We ran ωB97X-D3(BJ) on the vapor-phase conversion of TaH2I3 and BH3 into TaH3I2 and BH2I by exchange of ligands and found that its r_Ta–H (new bond in product 1) is 1.72 Å, its BO_Mayer(Ta–H) of the new bond in product 1 is 0.95, its Hirshfeld partial charge on the Ta atom of the first product is 0.38 e, its B–I internuclear separation for the new bond in the second-listed product is 2.10 Å, its Mayer bond order of the new B-I bond in the second product is 1.36 and its q_Hirshfeld(B) in product 2 is 0.12 e.
When the gas-phase reaction between Ta(N(CH3)2)5 and SiH2Cl2 that forms TaH(N(CH3)2)4 and SiHCl2N(CH3)2 is calculated with ωB97X-D3(BJ), the r_Ta–H (new bond in product 1) is 1.78 Å, the BO_Mayer(Ta–H) of the new bond in product 1 is 0.99, the Hirshfeld partial charge on the Ta atom of the first product is 0.65 e, the Si–N internuclear separation for the new bond in the second-listed product is 1.69 Å, the Mayer bond order of the new Si-N bond in the second product is 1.24 and the q_Hirshfeld(Si) in product 2 is 0.37 e.